r2SCAN meta-GGA gives Al₃Co₅W₂ (#87) a computed E_gap of 0.00 eV. r2SCAN meta-GGA predicts that VK₂H₇ (#156) (no spin) has a ΔEf of -0.04 eV atom⁻¹. r2SCAN+U+rVV10 gives MnBrF (#31) a ΔEf of -2.01 eV atom⁻¹. HSE06 hybrid DFT gives cubic caesium potassium antimonide a magnetic moment per atom of 0.00 μ_B/atom. In experiments on CdGa2S4 (I-4), the density is 4.03 g/cm³ (defect chalcopyrite). DFT (PBE) predicts that defect chalcopyrite cadmium gallium sulfide (#82) has a density of 3.82 g/cc, a decomposition energy (negative if stable) of -27 meV per atom and a cohesive energy (E_coh) of 3.30 eV atom⁻¹. DD-r2SCANH gives nepheline (AlNaSiO₄) a DD-r²SCANH Eg(min. direct) − Eg(fundamental) of 0.03 eV. r2SCAN+rVV10 predicts that Fe₂CoS₆ (#2) has a V/N of 13.6 A^3/atom. DFT (PBE) predicts that PN₂ (#205) has a V/N of 9.0 A^3/atom. r2SCAN+U gives HfYbCe₂O₆ (#14) a maximum local magnetic moment of 0.98 μ_B, a magnetization of 0.16 T and an energy of the lowest non-ferromagnetic order relative to the ferromagnetic state of 2 meV per magnetic atom. r2SCAN meta-GGA gives Cs3InSn5 (I4mm) a magnetic moment per atom of 0.00 μ_B/atom. r2SCAN+rVV10 gives WCrF₆ (#148) a density of 5.93 g/cc, a decomposition energy (negative if stable) of 150 meV per atom and a cohesive energy (E_coh) of 4.87 eV atom⁻¹. r2SCAN meta-GGA predicts that Ir₁₆Zr₆Si₇ (#225) has a V/N of 15.1 A^3/atom.